{"formula": "a-SiO2 terminated by OH at an areal density of 4.1 nm⁻²", "case": "band of the umbrella of CH3 bonded to Si (mixed with the twist of CH2 bonded to C and N; 3 modes per cell) at the reacting site after the step O-H* + SiMe3(NC4H8) → O-SiMe2(NC4H8)* + CH4, 1.5 nm² cell", "xc": "r2SCAN+rVV10", "remark": "such values missed their lab check in r2SCAN+rVV10; one small patch, and a learned potential made the glass; the product may have lower forms", "harmonic wavenumber of the band's lowest mode [cm-1]": 1272, "harmonic wavenumber of the band's highest mode [cm-1]": 1280}